Within rev-vdW-DF2//r²SCAN+rVV10, the reaction O-H* + O-SiMe2(NMe2)* → (O)2SiMe2* + HNMe2 (later ligand exchange; following O-H* + SiMe2(NMe2)2 → O-SiMe2(NMe2)* + HNMe2; the grafted Si is bonded to one O of the surface) on a-SiO<sub>2</sub> surface, OH coverage 4.1 nm⁻² (surface supercell of 1.45 nm²) (remark: not checked against measurements; one patch of a glass that a learned potential made) is found to have a ΔE to the non-interacting products (reaction energy) of 0.26 eV, an E<sub>rxn</sub>, adsorbed final state, no desorption of -0.07 eV and a product desorption energy of 0.33 eV.
bond scission in CH<sub>3</sub>CHC* yielding CH<sub>2</sub>CHC* + H* on Si-terminated TiSi(210) (axes chosen so that b < c < a) was studied in RPBE//rev-vdW-DF2 (remark: not checked against measurements), where its reaction energy for separately adsorbed reactants and products equals 0.29 eV.
Within r²SCAN+rVV10, the reaction Bi (second layer) + Si (top layer) → Bi (top layer) + Si (second layer) (direct exchange between the top two layers; the two bonded atoms swap places directly, with no adatom or vacancy to help) on clean Si(001)-2×1, strained by −3.0% in its plane (2.22 nm² cell) (remark: not checked against measurements) is found to have an energy change of the reaction of -1.80 eV.
Within RPBE//r²SCAN+rVV10, the reaction nPrCOOH → C4H7O* + O* + H* (in which further bonds part too; nPrCOOH = butanoic acid) on clean (110) surface of molybdenum (supercell area of 1.12 nm²) (remark: not checked against measurements; other bonds change too) is found to have an energy of the adsorbed products relative to the separated reactants of -2.65 eV.
Within ωB97M-V//r²SCAN+rVV10, the reaction O-H* + MoO2Cl2 → O-MoOCl2(OH)* on amorphous HfO<sub>2</sub> with 6.7×10¹⁴ OH/cm² (supercell area of 1.19 nm²) (remark: not checked against measurements; one patch of a glass that a learned potential made) is found to have an energy of the adsorbed products relative to the separated reactants of -1.56 eV.
Within HSE06-D3(BJ)//r²SCAN+rVV10, the ligand transfer F* + Hacac → acac* + HF, which hands acac to a top Al atom (originally bonded to 4 F and 2 O) on amorphous form of AlOF (cell area 1.39 nm²) (remark: not checked against measurements; one site of one small amorphous model; other bonds change too; the starting site has a lower form) is found to have an energy of the adsorbed products relative to the separated reactants, before desorption of 0.61 eV.
Within RPBE//rev-vdW-DF2, the loss of one Br atom from adsorbed SiHBr to the W(110) surface, leaving SiH* and Br* (remark: not checked against measurements) is found to have a reaction energy for separately adsorbed reactants and products of -0.75 eV.
the decomposition of *CCHCHCCHC to *CHCCHCHC and *C on I-modified Rh(111) (I adatom coverage 3.0 nm⁻²) (A = 1.01 nm²) was studied in optB88-vdW//rev-vdW-DF2 (remark: not checked against measurements), where its reaction energy for separately adsorbed reactants and products equals 0.04 eV.
Within optB88-vdW//rev-vdW-DF2, the reaction CH3NH* → CH3* + NH* on Si-terminated tetragonal MoSi2(112) (remark: not checked against measurements) is found to have a reaction energy for separately adsorbed reactants and products of -0.86 eV.
Within r²SCAN+rVV10, the reaction [S]* + HfCp(NMe2)3 → NMe2* + [S]Hf(C5H5)(NMe2)2* (HfCp(NMe2)3 = (cyclopentadienyl)tris(dimethylamido)hafnium) at a full inhibitor layer of benzenethiol (bound by PhSH → C6H5* + S* + ½ H2; 1.9 per nm²) on clean (0001) surface of ruthenium (supercell area of 1.57 nm²) (remark: not checked against measurements) is found to have an energy of the adsorbed products relative to the separated reactants of -0.09 eV and a ΔE<sub>r</sub> for non-interacting reactants going to non-interacting products of 4.17 eV.
The reaction aniline → NHPh* + H* (by N-H scission, opening one of the surface's Si-N bonds) on amorphous Si<sub>2</sub>N<sub>2</sub>O (1.7 NH<sub>2</sub>/nm², 3.4 OH/nm², 3.4 NH/nm²) (supercell area of 1.18 nm²) was studied in r²SCAN+rVV10 (remark: not checked against measurements; its edge-sharing tetrahedra may be unusually reactive; one patch of a glass that a learned potential made; the slab has a lower form), where its energy of the adsorbed products relative to the separated reactants equals -0.77 eV.
The reaction MoOF4 → MoOF3* + F* at a full inhibitor layer of acetylacetone (enol) (bound by Hacac + NH2* → C5H7O2* + NH3; 3.4 per nm²), less one molecule per cell, on amorphous Si3N4 with 4.3 NH2 and 4.3 NH per nm² (1.16 nm² cell) was studied in HSE06-D3(BJ)//r²SCAN+rVV10 (remark: not checked against measurements; its edge-sharing tetrahedra may be unusually reactive; one patch of a glass that a learned potential made; other bonds change too; the slab has a lower form), where its energy of the adsorbed products relative to the separated reactants equals -1.17 eV.
the reaction Ti(NH3)(Cp)* → Ti(NH3)* + (Cp)* on N/Ti-terminated TiN(100) was studied in rev-vdW-DF2 (remark: this method puts whole depositions too far uphill), where its reaction energy for separately adsorbed reactants and products equals 1.67 eV.
Within rev-vdW-DF2, the reaction Ti(N(CH3)2)2Cl* + AlH(CH3)2Cl* → TiH(N(CH3)2)2Cl* + Al(CH3)2Cl* on Al-terminated γ-TiAl(110) (remark: this method puts whole depositions too far uphill; a bond is so stretched that an adsorbate may be little more than its pieces) is found to have a reaction energy for separately adsorbed reactants and products of -0.39 eV.
Within rev-vdW-DF2, the NH<sub>3</sub>* + Cl* -> NH<sub>2</sub>* + HCl* step on the Al-terminated Al<sub>3</sub>Ti(110) slab (remark: not checked against measurements) is found to have a reaction energy for separately adsorbed reactants and products of 0.94 eV.
Within r²SCAN+rVV10, the reaction Ru(cymene)(chd) → Ru(cymene)* + chd (Ru(cymene)(chd) = (1,3-cyclohexadiene)(p-cymene)ruthenium) on amorphous Al2O3 with 7.2 OH per nm² (1.11 nm² cell) (remark: not checked against measurements; one patch of a glass that a learned potential made; the adsorbed product is no minimum; the slab has a lower form) is found to have an energy of the adsorbed products relative to the separated reactants of 1.61 eV.
the reaction Mo((CH3)3CN)2(N(CH3)2)(NH)* → Mo((CH3)3CN)2(N(CH3)2)* + NH* on Mo/N-terminated β-Mo2N(001) was studied in RPBE//rev-vdW-DF2 (remark: this method puts whole depositions too far uphill; the program warned about an electronic state), where its reaction energy for separately adsorbed reactants and products equals -0.06 eV.
Ta(C<sub>2</sub>H<sub>5</sub>)(CH<sub>3</sub>)<sub>3</sub>Cl_ads → Ta(C<sub>2</sub>H<sub>4</sub>)(CH<sub>3</sub>)<sub>3</sub>Cl_ads + H_ads on aluminum-terminated Al<sub>3</sub>Ta(110) was studied in RPBE//rev-vdW-DF2 (remark: this method puts whole depositions too far uphill), where its reaction energy for separately adsorbed reactants and products equals 0.39 eV.
Within rev-vdW-DF2 on r²SCAN+rVV10 geometries, the reaction Si-N + H2O → Si-OH + H-N of one molecule with one Si-N bond in amorphous Hf2Si2O5N2 (at one 1.78 Å bond picked for a low transition state and for a low product, with the attacked Si bonded to 3 O and 1 N, and the leaving N to 3 Si at angles of 116° and 120° to the bond) (remark: the same calculation in r2SCAN+rVV10 missed its lab check on reaction energies; a learned potential made the glass; the search is unsure in glasses with a metal) is found to have an E(product) − E(empty glass) − E(free molecule) of -2.06 eV.
Within optB88-vdW//r²SCAN+rVV10, the reaction Ru(tmm)(CO)3 → Ru(tmm)(CO)2* + CO (Ru(tmm)(CO)3 = tricarbonyl(trimethylenemethane)ruthenium) at a full inhibitor layer of acetylacetone (enol) (bound by Hacac + OH* → C5H7O2* + H2O; 2.0 per nm²), less one molecule per cell, on amorphous TiO<sub>2</sub> with 4.1×10¹⁴ OH/cm² (supercell area of 1.46 nm²) (remark: not checked against measurements; one patch of a glass that a learned potential made) is found to have an energy of the adsorbed products relative to the separated reactants of 0.21 eV and a ΔE<sub>r</sub> for non-interacting reactants going to non-interacting products of 0.53 eV.
The reaction Cl* + H* → HCl(g) (recombinative desorption) at neighbouring atoms of two dimers in one row (Ge-Cl and Ge-H) on otherwise unpassivated Si(001)-(2×1) with Ge in the topmost layer (surface supercell of 2.36 nm²) was studied in r²SCAN+rVV10 (remark: not checked against measurements), where its ΔE to the non-interacting products (reaction energy) equals 1.76 eV, its E<sub>rxn</sub>, adsorbed final state, no desorption equals 1.31 eV and its product desorption energy equals 0.45 eV.
The reaction SiMe3(NMe2) → SiC5H15N(H)* (in which the surface's O-H bond parts, with what it took from the surface in brackets; SiMe3(NMe2) = (dimethylamino)trimethylsilane) on hydroxylated rutile SnO2(110), with 4.7 terminal OH and 4.7 bridging OH per nm² (supercell area of 1.29 nm²) was studied in rev-vdW-DF2//r²SCAN+rVV10 (remark: not checked against measurements; sensitive to the slab's thickness), where its energy of the adsorbed products relative to the separated reactants equals -0.84 eV.
the reaction Al(CH3CH(CH2)CH3)2(Cp)* → Al(CH3CH(CH2)CH3)(Cp)* + CH3CH(CH2)CH3* on Al/Ni-terminated NiAl(110) was studied in r²SCAN+rVV10//rev-vdW-DF2 (remark: this method puts whole depositions too far uphill), where its reaction energy for separately adsorbed reactants and products equals -0.25 eV.
the reaction Ir(acac)3* + O* → Ir(acac)2* + CH3C(O)2CHC(CH3)O* on Ir(211) (acac: acetylacetonate) was studied in r²SCAN+rVV10//rev-vdW-DF2 (remark: this method puts whole depositions too far uphill), where its reaction energy for separately adsorbed reactants and products equals -2.48 eV.